Calculated properties

Task: estimate the r2SCAN meta-GGA result for K2Pt4SeS5 (Cm).
Answer: CBM effective mass 0.45 m₀

Task: estimate the r2SCAN meta-GGA result for Zr4PtSi4 (C2/m).
Answer: theoretical density 7.187 g/cm^3, nearest-neighbor distance averaged over all atoms 2.556 angstrom, lattice parameter along the a axis 9.901 angstrom, b lattice parameter 3.803 angstrom, length of lattice vector c 8.749 angstrom and β (conventional cell) 109.4 degrees

Task: estimate the PET-OMat-S (machine-learned potential) result for Hg2Mg2S3Te (P4mm, no. 99).
Answer: ΔHf -0.6 eV atom⁻¹

Task: estimate the DFT (PBEsol) result for MgZn4S4Te (Imm2).
Answer: atomic volume 22 Å3/atom

Q: What does DFT (PBEsol) give for Sc5Pt4Sn (P4/mmm, no. 123) (+2.4% uniaxial strain along [100], other dimensions held)?
A: The density of states N(E) averaged over approximately EF ± 0.2 eV is 0.653 states/eV per atom and the uniaxial stress (tension positive) is 2.910 GPa.

Task: estimate the HSE06 hybrid DFT result for Rb2KNaCu2P2 (Pm, no. 6).
Answer: theoretical density 3.215 g/cm^3, nearest-neighbor distance averaged over all atoms 2.759 angstrom, lattice parameter along the a axis 6.112 angstrom, b lattice parameter 5.732 angstrom, length of lattice vector c 6.412 angstrom and β (conventional cell) 103.9 degrees

Q: What does SCAN give for Au2HgSnS2Te2 (Fmm2) (remark: doubtful: it includes the strain energy of another functional's geometry)?
A: The ΔHf is -0.1 eV atom⁻¹.

Task: estimate the DFT (PBEsol) result for Ru5Pt2Ni (R-3m, no. 166).
Answer: atomic volume 14 Å3/atom